SiH(NMe2)3 adsorbed on dried amorphous SiO2, with strained, exposed Si and 1.4 free OH per nm², coverage 0.69 per nm², reacted: split into SiC4H13N2 (on O) and C2H6N (on Si), 1 Si-N bond opened
functional: HSE06-D3//r2SCAN+rVV10
remark: the same calculation in r2SCAN+rVV10 missed its lab check; one small patch, and a learned potential made the glass; the surface is metastable, as it has a lower form; other products may be lower
reactive adsorption energy E_ads vs. gas-phase adsorbate (more negative = stronger binding): -3.90 eV